Simulation summary

At the r2SCAN level, BAl$_{2}$N$_{3}$ (Cc) (-1% equibiaxial strain in (100)) (remark: without LO-TO splitting) shows a highest Γ-point phonon frequency of 879 cm⁻¹.
According to optPBE-vdW, AgCuIn2Se4 (I-4) (remark: without LO-TO splitting) has a highest Γ-point phonon frequency of 195 cm⁻¹.
At the MACE-MPA-0 (machine-learned potential) level, intermetallic LaPdGa$_{3}$ (I4mm) (remark: without LO-TO splitting) shows a highest Γ-point phonon frequency of 208 cm⁻¹.
According to HSE06, intermetallic TaMo$_{3}$ (Immm) (+4.5% shear deformation between [010] and [001]) (remark: without LO-TO splitting) has a highest Γ-point phonon frequency of 278 cm⁻¹.